DFT results

Q: What does PET-OMat-S (machine-learned potential) give for Au1 Pd1 Sn1 (R3m)?
A: The heat of formation is -0.23 eV atom⁻¹.

Task: estimate the GGA-PBEsol result for Al2 B2 In1 P5 (C222_1).
Answer: heat of formation -0.16 eV atom⁻¹

Q: What does rev-vdW-DF2 give for Hf2TaSe4Te2 (C2/m)?
A: The heat of formation is -0.95 eV atom⁻¹.

Q: What does GGA-PBEsol give for B3 In2 P2 Sb3 (R3m)?
A: The heat of formation is 0.29 eV atom⁻¹.

Task: estimate the r²SCAN result for Mg1 N4 Zr3 (Pm-3m) (remark: doubtful).
Answer: heat of formation -1.82 eV atom⁻¹

Q: What does TPSS give for Al4 Ir1 Ni2 Pt1 (Pmm2) (remark: doubtful: it includes the strain energy of another functional's geometry)?
A: The heat of formation is -0.78 eV atom⁻¹.

Q: What does r²SCAN give for As1 Nb1 Ti1 (P4/nmm)?
A: The heat of formation is -0.55 eV atom⁻¹.

Q: What does PET-MAD-S 1.6 (machine-learned potential) give for PtBiSe (Pmn21)?
A: The heat of formation is -0.36 eV atom⁻¹.

Q: What does BEEF-vdW give for Se3 Te5 V1 W3 (P3m1) (remark: doubtful: it includes the strain energy of another functional's geometry)?
A: The heat of formation is -0.23 eV atom⁻¹.

Task: estimate the r²SCAN result for Cs1 I5 Rb4 (Immm).
Answer: heat of formation -1.85 eV atom⁻¹

Task: estimate the GGA-PBEsol result for Cl6 Na1 Rb2 Sm1 (Fm-3m).
Answer: heat of formation -2.02 eV atom⁻¹

Task: estimate the r²SCAN result for Ca1 Cu1 Fe1 Ge2 (I-4m2) (remark: not the ground state; doubtful).
Answer: heat of formation -0.33 eV atom⁻¹